Computed values

Compound	Space group	Method	Result
orthorhombic CaPtAg	Imma	r²SCAN	field gradient Vzz (Ca) -0.57 ×10²¹ V/m²; field gradient's asymmetry (Ca) 1; quadrupole coupling size (Ca) 0.567 MHz; highest NQR line (Ca) 0.109 MHz; field gradient Vzz (Ag) -14.6 ×10²¹ V/m²; field gradient's asymmetry (Ag) 0.43
orthorhombic TaAlSi	Fdd2	r²SCAN	field gradient Vzz (Ta) 3.71 ×10²¹ V/m²; field gradient's asymmetry (Ta) 0.87; quadrupole coupling size (Ta) 284 MHz; highest NQR line (Ta) 56.0 MHz; field gradient Vzz (Al) -2.51 ×10²¹ V/m²; field gradient's asymmetry (Al) 0.06